We ran r2SCAN ΔSCF on an Al atom (bonded to 5 O at 1.75 to 1.99 Å; 4.0 Å into the amorphous Al2O3 from the electrode's outer plane) in a stack of TiN(001)/a-Al₂O₃/TiN(001) stack with 5.2 extra O atoms per nm² (remark: atoms' shifts narrowly missed their lab check; one small model of the interface; the stack has a lower, rebuilt form; the shift's zero is unsure by a few tenths of an eV; the frozen core made Al's shifts 12% off in test molecules) and found that its Al 2p binding energy shift relative to the average in amorphous Al₂O₃ at 3 to 5.5 Å from the metal is -0.31 eV.

When an Al atom (bonded to 3 O at 1.82 to 1.98 Å and 1 Al at 2.77 Å; 1.4 Å from the defect's centre; 2.9 Å into the amorphous Al2O3 from the interface) at an O vacancy (charge 0; 3.1 Å into the amorphous Al2O3 from the interface) in a stack of amorphous ZrO2 on amorphous Al2O3 is calculated with r2SCAN ΔSCF on HSE06 geometries (remark: atoms' shifts narrowly missed their lab check; one small model of the interface; includes a wider rearrangement of the stack; the frozen core made Al's shifts 12% off in test molecules), the Al 2p chemical shift from the average binding energy in the bulk-like region of the amorphous Al₂O₃ in the absence of the defect is -1.06 eV.

When an Al atom (bonded to 5 O at 1.84 to 2.03 Å; 5.8 Å into the amorphous Al2O3 from the interface) in a stack of amorphous Al2O3 on monolayer WSe2 is calculated with r2SCAN ΔSCF on HSE06+D3(BJ) geometries (remark: atoms' shifts narrowly missed their lab check; one small model of the interface; the frozen core made Al's shifts 12% off in test molecules), the aluminum 2p binding energy minus its average over the interior of the amorphous Al₂O₃ layer is 0.45 eV.

We ran HSE06 ΔSCF on an Al atom (bonded to 3 O at 1.78 to 1.83 Å and 1 Hf at 3.04 Å; 1.6 Å from the defect's centre; 0.2 Å into the amorphous HfO2 from the interface) at an O vacancy (charge 0; 1.7 Å into the amorphous HfO2 from the interface) in a stack of amorphous Al₂O₃ capped with amorphous HfO₂ (remark: atoms' shifts narrowly missed their lab check; one small model of the interface; the frozen core made Al's shifts 12% off in test molecules) and found that its defect-induced shift in the Al 2p binding energy of the same atom is -1.32 eV.

When an Al atom (bonded to 5 O at 1.80 to 2.06 Å; 5.9 Å into the amorphous Al2O3 from the interface) in a stack of As-terminated GaAs(001)/Al₂O₃ heterostructure is calculated with HSE06 ΔSCF (remark: atoms' shifts narrowly missed their lab check; one small model of the interface; the frozen core made Al's shifts 12% off in test molecules), the aluminum 2p binding energy minus its average over the interior of the amorphous Al₂O₃ layer is 0.63 eV.

We ran PBEsol ΔSCF on r2SCAN geometries on the F_{O}–F_{O} complex in corundum (Al₂O₃) (charge -2, atom: Al with 3 O at 1.94 to 2.15 Å, 1.2 Å from the defect) (remark: such values missed their lab check, which had only other elements) and found that its Al 2p core-level shift relative to the perfect crystal is -1.99 eV.

When the Al_{Zn}–Mg_{Zn} complex in ZnGaInO₄ (space group P2/m) (Ga and Zn ordered in rows, charge +1, atom: Al with 5 O at 1.79 to 2.23 Å, part of the defect) is calculated with PBEsol ΔSCF on r2SCAN geometries (remark: such values missed their lab check, which had only other elements), the Al 2p core-level shift with respect to Al_Ga in the 0 charge state is 0.55 eV.

We ran PBEsol ΔSCF on r2SCAN geometries on the O_{N}–V_{N} complex in wurtzite AlN (space group P6₃mc) (charge 0, atom: Al with 2 N at 1.92 to 1.93 Å and 1 O at 2.10 Å, 1.8 Å from the defect) (remark: such values missed their lab check, which had only other elements) and found that its Al 2p core-level shift relative to the perfect crystal is -0.18 eV.

We ran PBEsol ΔSCF on HSE06+D3(BJ) geometries on an Al atom (bonded to 4 O at 1.85 to 1.98 Å and 1 Sn at 2.66 Å; 0.6 Å into the amorphous Al2O3 from the interface) in a stack of Al₂O₃ (amorphous) on (001) SnO (remark: atoms' shifts narrowly missed their lab check; one small model of the interface; the frozen core made Al's shifts 12% off in test molecules) and found that its aluminum 2p binding energy minus its average over the interior of the amorphous Al₂O₃ layer is 0.07 eV, its Al 2p BE shift due to initial-state effects, relative to the average BE inside the a-Al₂O₃ layer is 0.93 eV and its core-hole screening contribution to the Al 2p shift with respect to the average line in the interior of the amorphous Al₂O₃ is -0.86 eV.

We ran HSE06 ΔSCF on an Al atom (bonded to 3 N at 1.92 to 1.93 Å; 0.0 Å from the defect's centre; 0.7 Å into the Al0.25Ga0.75N from the interface at the metal face (0001) of Al0.25Ga0.75N) at an Al dangling bond (backed by three N) (charge 0; spin moment 1 μB; 0.7 Å into the Al0.25Ga0.75N from the interface at the metal face (0001) of Al0.25Ga0.75N) in a stack of Si₃N₄/Al₀.₂₅Ga₀.₇₅N structure with polar interfaces (remark: atoms' shifts narrowly missed their lab check; one small model of the interface; the mean of any spin-split line; the frozen core made Al's shifts 12% off in test molecules) and found that its defect-induced shift in the Al 2p binding energy of the same atom is 0.14 eV.

When an Al atom (bonded to 4 O at 1.81 to 2.27 Å, 2 C at 2.12 to 2.33 Å and 1 Si at 2.49 Å; 2.3 Å from the defect's centre; 0.8 Å into the amorphous Al2O3 from the interface at the C face (000-1) of 4H-SiC) at a C dangling bond (backed by three Si) (charge -1; 0.9 Å into the 4H-SiC from the interface at the C face (000-1) of 4H-SiC) in a stack of Al₂O₃ on (0001) 4H-SiC is calculated with HSE06 ΔSCF (remark: atoms' shifts narrowly missed their lab check; one small model of the interface; the frozen core made Al's shifts 12% off in test molecules), the defect-induced shift in the Al 2p binding energy of the same atom is -0.85 eV.

We ran HSE06 ΔSCF on an Al atom (bonded to 4 O at 1.75 to 1.77 Å; 1.9 Å into the amorphous Al2O3 from the interface) in a stack of In-terminated InAs(001)/Al₂O₃ heterostructure (remark: atoms' shifts narrowly missed their lab check; one small model of the interface; the frozen core made Al's shifts 12% off in test molecules) and found that its aluminum 2p binding energy minus its average over the interior of the amorphous Al₂O₃ layer is -0.74 eV.

We ran r2SCAN ΔSCF on HSE06 geometries on an Al atom (bonded to 3 O at 1.74 to 1.80 Å and 1 N at 1.88 Å; 1.4 Å into the amorphous Al2O3 from the interface) in a stack of amorphous Al2O3 on amorphous Si3N4 (remark: atoms' shifts narrowly missed their lab check; one small model of the interface; the frozen core made Al's shifts 12% off in test molecules) and found that its aluminum 2p binding energy minus its average over the interior of the amorphous Al₂O₃ layer is 0.12 eV.

We ran PBEsol ΔSCF on r2SCAN geometries on O on As's site in zinc-blende AlAs (space group F-43m) (charge -1, atom: Al with 1 O at 1.98 Å, 3 As at 2.62 to 2.86 Å and 1 Al at 2.75 Å, 2.0 Å from the defect) (remark: such values missed their lab check, which had only other elements) and found that its Al 2p core-level shift relative to the perfect crystal is 0.07 eV.

We ran PBEsol ΔSCF on r2SCAN geometries on Al on C's site next to a vacancy of C in C (space group Fd-3m) (charge -3, atom: Al with 6 C at 2.00 Å, part of the defect) (remark: such values missed their lab check, which had only other elements) and found that its Al 2p core-level shift with respect to Al_C in the -1 charge state is -1.47 eV.

We ran HSE06 ΔSCF on an Al atom (bonded to 4 O at 1.68 to 1.89 Å; 1.9 Å from the defect's centre; 0.9 Å into the amorphous Al2O3 from the interface) at an O vacancy (charge +2; 1.2 Å into the amorphous Al2O3 from the interface) in a stack of amorphous SiO₂ capped with amorphous Al₂O₃ (remark: atoms' shifts narrowly missed their lab check; one small model of the interface; includes a wider rearrangement of the stack; the frozen core made Al's shifts 12% off in test molecules) and found that its Al 2p chemical shift from the average binding energy in the bulk-like region of the amorphous Al₂O₃ in the absence of the defect is 2.25 eV.

When an Al atom (bonded to 5 O at 1.74 to 2.19 Å; 3.9 Å into the amorphous Al2O3 from the interface) in a stack of As-terminated In₀.₅Ga₀.₅As(001)/Al₂O₃ heterostructure is calculated with PBEsol ΔSCF on HSE06 geometries (remark: atoms' shifts narrowly missed their lab check; one small model of the interface; the alloy is an ordered stand-in; the frozen core made Al's shifts 12% off in test molecules), the aluminum 2p binding energy minus its average over the interior of the amorphous Al₂O₃ layer is 0.35 eV, the Al 2p BE shift due to initial-state effects, relative to the average BE inside the a-Al₂O₃ layer is 0.48 eV and the core-hole screening contribution to the Al 2p shift with respect to the average line in the interior of the amorphous Al₂O₃ is -0.13 eV.

When an Al atom (bonded to 7 Ti at 2.64 to 2.84 Å, 1 Al at 2.83 Å and 1 Hf at 3.12 Å; bonded to the added Al; in the electrode's outer plane) at Al on Ti's site (in the electrode's outer plane) in a stack of amorphous HfO2 between Ti3AlC(001) electrodes is calculated with r2SCAN ΔSCF (remark: atoms' shifts narrowly missed their lab check; one small model of the interface; the stack's own moments are left out; the frozen core made Al's shifts 12% off in test molecules), the Al 2p BE shift vs. the mean BE inside the defect-free electrode is -0.46 eV.

When the Al_{Si}–Fᵢ complex in diamond cubic Si (space group Fd-3m) (charge 0, atom: Al with 1 F at 1.79 Å and 3 Si at 2.39 Å, part of the defect) is calculated with HSE06 ΔSCF on r2SCAN geometries (remark: such values missed their lab check, which had only other elements; one k-point can split like atoms by about 0.3 eV), the Al 2p core-level shift with respect to Al_Si in the -1 charge state is 1.31 eV.

When an Al atom (bonded to 4 O at 1.70 to 1.78 Å; 4.8 Å into the amorphous Al2O3 from the interface at the N face (000-1) of GaN) in a stack of Al2O3 on GaN(0001) is calculated with HSE06 ΔSCF (remark: atoms' shifts narrowly missed their lab check; one small model of the interface; the glass has partly ordered; the frozen core made Al's shifts 12% off in test molecules), the aluminum 2p binding energy minus its average over the interior of the amorphous Al₂O₃ layer is -0.59 eV.

We ran r2SCAN ΔSCF on an Al atom (bonded to 3 O at 1.74 to 1.86 Å and 3 Ru at 2.60 to 2.73 Å; 2.1 Å into the amorphous Al2O3 from the electrode's outer plane) in a stack of amorphous Al2O3 between Ru(0001) electrodes (remark: atoms' shifts narrowly missed their lab check; one small model of the interface; the stack has a lower, rebuilt form; the shift's zero is unsure by a few tenths of an eV; the frozen core made Al's shifts 12% off in test molecules) and found that its Al 2p binding energy shift relative to the average in amorphous Al₂O₃ at 3 to 5.5 Å from the metal is -1.48 eV.

When an Al atom (bonded to 4 O at 1.73 to 1.80 Å; 4.6 Å into the amorphous Al2O3 from the interface at the Ga face (0001) of Al0.25Ga0.75N) in a stack of Al₂O₃/Al₀.₂₅Ga₀.₇₅N(0001) stack is calculated with HSE06 ΔSCF (remark: atoms' shifts narrowly missed their lab check; one small model of the interface; the glass has partly ordered; the frozen core made Al's shifts 12% off in test molecules; includes this model's interface dipole), the Al 2p XPS peak shift toward higher binding energy from the average position inside the Al₀.₂₅Ga₀.₇₅N is 1.24 eV.

When an Al atom (bonded to 3 O at 1.76 to 1.81 Å and 1 N at 1.87 Å; bonded to the added N; 3.1 Å into the amorphous Al2O3 from the electrode's outer plane) at interstitial N (1.3 Å outside the electrode's outer plane) in a stack of sandwich of non-crystalline Al₂O₃ between molybdenum (110) slabs enriched in oxygen by 6.2 atoms per nm² is calculated with PBEsol ΔSCF on r2SCAN geometries (remark: atoms' shifts narrowly missed their lab check; one small model of the interface; the stack has a lower, rebuilt form; includes a wider rearrangement of the stack; the shift's zero is unsure by a few tenths of an eV; the frozen core made Al's shifts 12% off in test molecules), the Al 2p core-level shift relative to the mean binding energy 3 to 5.5 Å from the metal in defect-free amorphous Al₂O₃ is -1.02 eV, the initial-state part of the Al 2p XPS chemical shift, measured from the mean line position 3–5.5 Å away from the metal in amorphous Al₂O₃ with the defect absent is -0.59 eV and the final-state relaxation contribution to the Al 2p BE shift relative to the average for atoms 3 to 5.5 Å from the metal in pristine amorphous Al₂O₃ is -0.43 eV.

When an Al atom (bonded to 4 O at 1.70 to 1.80 Å; 1.8 Å from the defect's centre; 3.3 Å into the amorphous Al2O3 from the interface) at an O vacancy (charge +2; 5.1 Å into the amorphous Al2O3 from the interface) in a stack of amorphous Al2O3 on amorphous InGaZn4O7 is calculated with r2SCAN ΔSCF on HSE06 geometries (remark: atoms' shifts narrowly missed their lab check; one small model of the interface; includes a wider rearrangement of the stack; the frozen core made Al's shifts 12% off in test molecules), the Al 2p chemical shift from the average binding energy in the bulk-like region of the amorphous Al₂O₃ in the absence of the defect is 0.64 eV.

We ran r2SCAN ΔSCF on HSE06 geometries on an Al atom (bonded to 4 N at 1.86 to 1.91 Å; 3.8 Å from the defect's centre; 1.6 Å into the Al0.25Ga0.75N from the interface at the Ga face (0001) of GaN) at interstitial H (charge -1; 2.3 Å into the Al0.25Ga0.75N from the interface at the Ga face (0001) of GaN) in a stack of Al₀.₂₅Ga₀.₇₅N grown pseudomorphically on GaN(0001) (remark: atoms' shifts narrowly missed their lab check; one small model of the interface; the alloy is an ordered stand-in; the frozen core made Al's shifts 12% off in test molecules) and found that its defect-induced shift in the Al 2p binding energy of the same atom is -0.51 eV.

When an Al atom (bonded to 3 O at 1.77 to 2.01 Å; 1.6 Å from the defect's centre; 3.7 Å into the amorphous Al2O3 from the interface) at an O vacancy (charge 0; 5.1 Å into the amorphous Al2O3 from the interface) in a stack of amorphous Al2O3 on amorphous InGaZnO4 is calculated with r2SCAN ΔSCF on HSE06 geometries (remark: atoms' shifts narrowly missed their lab check; one small model of the interface; the frozen core made Al's shifts 12% off in test molecules), the defect-induced shift in the Al 2p binding energy of the same atom is -1.00 eV.

We ran r2SCAN ΔSCF on HSE06 geometries on an Al atom (bonded to 4 O at 1.74 to 1.82 Å; 4.8 Å from the defect's centre; 0.3 Å into the amorphous In3GaZn2O8 from the interface) at an O vacancy with added NH (charge +3; spin moment 1 μB; 1.0 Å into the amorphous In3GaZn2O8 from the interface) in a stack of amorphous In₃GaZn₂O₈ capped with amorphous Al₂O₃ (remark: atoms' shifts narrowly missed their lab check; one small model of the interface; the mean of any spin-split line; includes a wider rearrangement of the stack; atoms move off their sites; the frozen core made Al's shifts 12% off in test molecules) and found that its defect-induced shift in the Al 2p binding energy of the same atom is 0.52 eV.

We ran r2SCAN ΔSCF on HSE06 geometries on an Al atom (bonded to 6 O at 1.87 to 2.02 Å; 0.9 Å into the amorphous Al2O3 from the SiO2/Al2O3 interface nearest the channel's lower face) in a stack of Al₂O₃-on-SiO₂ dielectric stack on the (001) surface of silicon (remark: atoms' shifts narrowly missed their lab check; one small model of the interface; the frozen core made Al's shifts 12% off in test molecules) and found that its aluminum 2p binding energy minus its average over the interior of the amorphous Al₂O₃ layer is 0.28 eV.

When an Al atom (bonded to 5 O at 1.79 to 2.04 Å; 1.9 Å into the amorphous Al2O3 from the interface) in a stack of Al₂O₃-covered Si(001) is calculated with r2SCAN ΔSCF on HSE06 geometries (remark: atoms' shifts narrowly missed their lab check; one small model of the interface; the frozen core made Al's shifts 12% off in test molecules), the aluminum 2p binding energy minus its average over the interior of the amorphous Al₂O₃ layer is 1.00 eV.

When an Al atom (bonded to 4 O at 1.72 to 1.78 Å; 5.6 Å into the amorphous Al2O3 from the interface) in a stack of Al₂O₃-covered Ge(001) is calculated with PBEsol ΔSCF on HSE06 geometries (remark: atoms' shifts narrowly missed their lab check; one small model of the interface; the frozen core made Al's shifts 12% off in test molecules), the aluminum 2p binding energy minus its average over the interior of the amorphous Al₂O₃ layer is -0.51 eV, the Al 2p BE shift due to initial-state effects, relative to the average BE inside the a-Al₂O₃ layer is -0.51 eV and the core-hole screening contribution to the Al 2p shift with respect to the average line in the interior of the amorphous Al₂O₃ is 0.00 eV.

We ran PBEsol ΔSCF on r2SCAN geometries on an Al atom (bonded to 3 O at 1.76 to 1.79 Å and 1 W at 2.81 Å; 3.3 Å from the defect's centre; 2.6 Å into the amorphous Al2O3 from the electrode's outer plane) at Cl on O's site (1.8 Å into the amorphous Al2O3 from the electrode's outer plane) in a stack of amorphous Al2O3 between W(110) electrodes with 6.2 more O per nm² (remark: atoms' shifts narrowly missed their lab check; one small model of the interface; the stack has a lower, rebuilt form; includes a wider rearrangement of the stack; atoms move off their sites; the shift's zero is unsure by a few tenths of an eV; the frozen core made Al's shifts 12% off in test molecules) and found that its Al 2p core-level shift relative to the mean binding energy 3 to 5.5 Å from the metal in defect-free amorphous Al₂O₃ is -1.77 eV, its initial-state part of the Al 2p XPS chemical shift, measured from the mean line position 3–5.5 Å away from the metal in amorphous Al₂O₃ with the defect absent is -0.91 eV and its final-state relaxation contribution to the Al 2p BE shift relative to the average for atoms 3 to 5.5 Å from the metal in pristine amorphous Al₂O₃ is -0.86 eV.

We ran r2SCAN ΔSCF on the Al_{Ga}–Nᵢ complex in wurtzite GaN (space group P6₃mc) (charge -1, atom: Al with 5 N at 1.85 to 1.96 Å, part of the defect) (remark: such values missed their lab check, which had only other elements) and found that its Al 2p core-level shift with respect to Al_Ga in the 0 charge state is -0.71 eV, its Al 2p initial-state CLS vs. Al_Ga (q = 0) is -0.69 eV and its final-state contribution to the Al 2p core-level shift relative to Al on the Ga site in charge state 0 is -0.02 eV.